First-principles data

Crystal	Symmetry	Functional	Enthalpy of formation [eV/atom]
CrLi2NaO4	No. 121	r2SCAN	-2.1